When SrAg2Al3 (P6/mmm) is calculated with BEEF-vdW, the E_f is -0.24 eV atom⁻¹.